We ran DFT (r2SCAN) on monoclinic W2Rh2Pt (C2/c) and found that its absorption of a small sphere in water (400 to 700 nm) is 8.1 μm²/μm³ and its absorption of a small sphere in water (700 to 1350 nm) is 3.3 μm²/μm³. We ran DFT (r2SCAN) on tetragonal BaPtZnSn2 (P4/nmm) and found that its absorption of a small sphere in water (400 to 700 nm) is 19 μm²/μm³ and its absorption of a small sphere in water (700 to 1350 nm) is 7.3 μm²/μm³. When tetragonal ordered LaPt2In0.5Ga1.5 (P-4m2) is calculated with DFT (r2SCAN), the absorption of a small sphere in water (400 to 700 nm) is 23 μm²/μm³ and the absorption of a small sphere in water (700 to 1350 nm) is 6.2 μm²/μm³. When Fe2Ge3 (R-3c) is calculated with DFT (r2SCAN), the absorption of a small sphere in water (400 to 700 nm) is 8.1 μm²/μm³ and the absorption of a small sphere in water (700 to 1350 nm) is 2.9 μm²/μm³.